YIrGe in Pnma, orthorhombic, r2SCAN structure, axes b < a < c | DFT (PBEsol) | (ρ₀λ)_a, constant mean free path 35.3 ×10⁻¹⁶ Ω m² | b-axis ρ₀λ figure of merit in the constant-mean-free-path approximation 21.9 ×10⁻¹⁶ Ω m² | (ρ₀λ)_c, constant mean free path 29.0 ×10⁻¹⁶ Ω m² | ρ×λ figure of merit (constant mean free path, from the isotropic average of the conductivity tensor) 27.6 ×10⁻¹⁶ Ω m²
BaIn in Cmcm, orthorhombic, r2SCAN structure, axes c < a < b | LAK | (ρ₀λ)_a, constant mean free path 54.8 ×10⁻¹⁶ Ω m² | b-axis ρ₀λ figure of merit in the constant-mean-free-path approximation 66.8 ×10⁻¹⁶ Ω m² | (ρ₀λ)_c, constant mean free path 57.3 ×10⁻¹⁶ Ω m² | ρ×λ figure of merit (constant mean free path, from the isotropic average of the conductivity tensor) 59.2 ×10⁻¹⁶ Ω m²
LiAg2Al in Fm-3m, cubic | LAK (remark: not checked against measurements) | ρ₀λ product (constant mean free path approximation) 8.74 ×10⁻¹⁶ Ω m²
Y5Ge3C in P6_3/mcm, hexagonal, r2SCAN structure | hybrid DFT (HSE06) | (ρ₀λ)_a, constant mean free path 73.0 ×10⁻¹⁶ Ω m² | (ρ₀λ)_c, constant mean free path 15.5 ×10⁻¹⁶ Ω m² | ρ×λ figure of merit (constant mean free path, from the isotropic average of the conductivity tensor) 32.6 ×10⁻¹⁶ Ω m²
SrMg2Pd in Cmcm, orthorhombic, r2SCAN structure, axes a < c < b | DFT (PBEsol) | (ρ₀λ)_a, constant mean free path 16.0 ×10⁻¹⁶ Ω m² | b-axis ρ₀λ figure of merit in the constant-mean-free-path approximation 26.9 ×10⁻¹⁶ Ω m² | (ρ₀λ)_c, constant mean free path 12.1 ×10⁻¹⁶ Ω m² | ρ×λ figure of merit (constant mean free path, from the isotropic average of the conductivity tensor) 16.5 ×10⁻¹⁶ Ω m²
SrNi2P2 in I4/mmm, tetragonal, r2SCAN structure | DFT (PBEsol) | (ρ₀λ)_a, constant mean free path 8.30 ×10⁻¹⁶ Ω m² | (ρ₀λ)_c, constant mean free path 21.8 ×10⁻¹⁶ Ω m² | ρ×λ figure of merit (constant mean free path, from the isotropic average of the conductivity tensor) 10.5 ×10⁻¹⁶ Ω m²
Ca3Pb in Pm-3m, cubic, r2SCAN structure | LAK (remark: its Fermi surface is small, so slight doping could change this greatly; it has a gap, or nearly one, in some functional, so may be no metal; the lattice has imaginary phonons at 295 K in one or more functionals) | ρ₀λ product (constant mean free path approximation) 441 ×10⁻¹⁶ Ω m²
Sr2Rh in Fm-3m, cubic, r2SCAN structure | r2SCAN with spin–orbit coupling (remark: the lattice has imaginary phonons at 295 K in one or more functionals) | ρ₀λ product (constant mean free path approximation) 16.8 ×10⁻¹⁶ Ω m²
antiperovskite La3InC, r2SCAN structure | DFT (PBEsol) | ρ₀λ product (constant mean free path approximation) 25.6 ×10⁻¹⁶ Ω m²
TaSe3 in P21/m, r2SCAN structure, axes b < a < c | DFT (r2SCAN) (remark: without dispersion, so weakly bound layers or chains may lie too far apart) | ρ×λ figure of merit (constant mean free path, from the isotropic average of the conductivity tensor) 142 ×10⁻¹⁶ Ω m²
Nb3Se4 in P6_3/m, hexagonal, r2SCAN structure | r2SCAN with spin–orbit coupling | (ρ₀λ)_a, constant mean free path 313 ×10⁻¹⁶ Ω m² | (ρ₀λ)_c, constant mean free path 17.7 ×10⁻¹⁶ Ω m² | ρ×λ figure of merit (constant mean free path, from the isotropic average of the conductivity tensor) 47.7 ×10⁻¹⁶ Ω m²
Hf3Ir5B2 in P4/mbm, tetragonal, r2SCAN structure | DFT (PBEsol) | (ρ₀λ)_a, constant mean free path 184 ×10⁻¹⁶ Ω m² | (ρ₀λ)_c, constant mean free path 5.42 ×10⁻¹⁶ Ω m² | ρ×λ figure of merit (constant mean free path, from the isotropic average of the conductivity tensor) 15.4 ×10⁻¹⁶ Ω m²